Within GGA-PBE, the manganese niobium sulfide MnNbS4 (space group Amm2, #38) is found to have a DOS within ~0.4 eV of EF of 0.437 states/eV per atom and a largest on-site spin moment of 2.783 μ_B.
HfZr5N6 (space group P-6m2) was studied in GGA-PBEsol, where its DOS within ~0.4 eV of EF equals 0.267 states/eV per atom.
the zirconium manganese aluminum arsenide ZrMn6Al3As3 (space group P-6m2, #187) ((0001) biaxial strain, ε∥ = +4.5%, ε⊥ = 0) was studied in SCAN, where its DOS within ~0.4 eV of EF equals 0.465 states/eV per atom, its spin polarisation near the Fermi level equals -17.58 % and its largest on-site spin moment equals 2.584 μ_B.
MnCuZnAl intermetallic (space group P4mm, #99) (under +1.12% shear between [100] and [001]) was studied in GGA-PBEsol, where its DOS within ~0.4 eV of EF equals 0.458 states/eV per atom, its spin polarisation near the Fermi level equals -21.00 % and its largest on-site spin moment equals 2.735 μ_B.